Computed values

[LDA] Rb2KIrCl6 [I4/m, No. 87]: ΔE_f = -1.81 eV atom⁻¹
[r2SCAN+rVV10] Zr2CoSi2 [Immm, No. 71]: ΔE_f = -0.89 eV atom⁻¹
[r2SCAN+D3(BJ)] Ta5Sn [Cmmm]: ΔE_f = -0.06 eV atom⁻¹
[MACE-MPA-0 (machine-learned potential)] LaAuSn [P6_3/mmc, No. 194]: ΔE_f = -0.84 eV atom⁻¹
[LDA] SrYZn2Ga2 [P-3m1]: ΔE_f = -0.54 eV atom⁻¹
[SOGGA11] ReMoB2 [Amm2]: ΔE_f = -0.22 eV atom⁻¹
[GGA-PBEsol] LaPtZnAl2 [I4mm, No. 107]: ΔE_f = -0.77 eV atom⁻¹
[SevenNet-0 (machine-learned potential)] BeIn2SiN4 [I-42m, No. 121]: ΔE_f = -0.43 eV atom⁻¹
[r²SCAN] BAl3SbAs3 [P3m1, No. 156]: ΔE_f = -0.16 eV atom⁻¹
[r²SCAN] Sc2NiTl [P4/mmm, No. 123]: ΔE_f = -0.42 eV atom⁻¹
[r²SCAN] BiInS3 [P21/m]: ΔE_f = -0.58 eV atom⁻¹
[r2SCAN+D3(BJ)-ATM] CsAuO2 [Cmcm]: ΔE_f = -0.91 eV atom⁻¹
[AM05] Ni3AuSn2 [P-3m1, No. 164]: ΔE_f = -0.20 eV atom⁻¹
[PET-MAD-S 1.6 (machine-learned potential)] TaRuGe [P-6m2]: ΔE_f = -0.38 eV atom⁻¹
[r2SCAN-L] RhPtNi2Cu4 [Fmm2, No. 42] (remark: doubtful: it includes the strain energy of another functional's geometry): ΔE_f = 0.00 eV atom⁻¹
[GGA-PBEsol] Nb4MoN5 [Amm2]: ΔE_f = -1.18 eV atom⁻¹